Compound  Space group  Case  Theory  Remark  Result
α-quartz O2Si  P3221  carbon–magnesium defect pair (CSi–MgSi), charge -1, spin 1/2, about C1 symmetry, nucleus: O with 2 Si at 1.61 to 1.62 Å, 2.52 Å from the atom with the most spin  DD-PBE0 on HSE06 geometries  -  ¹⁷O isotropic hyperfine coupling constant -17.1 MHz; anisotropic ¹⁷O hyperfine coupling constant b (A∥ = a + 2b) -6.32 MHz; oxygen-17 quadrupole coupling constant (QCC) -5.40 MHz; ∫(ρ↑ − ρ↓) dV over the atom's Voronoi cell 0.031 electrons
monoclinic HfO2  P21/c  indium at the hafnium position (InHf), charge +1, spin 1, about C1 symmetry, nucleus: O with 2 Hf at 2.14 to 2.29 Å and 1 In at 2.21 Å, with the most spin  HSE06  a lower, rearranged state exists  ¹⁷O isotropic hyperfine coupling constant -23.6 MHz; anisotropic ¹⁷O hyperfine coupling constant b (A∥ = a + 2b) -61.1 MHz; oxygen-17 quadrupole coupling constant (QCC) -13.9 MHz; quadrupolar asymmetry parameter ηQ 0.17; ∫(ρ↑ − ρ↓) dV over the atom's Voronoi cell 0.839 electrons; s-orbital spin population in the atom's PAW sphere 0.012 electrons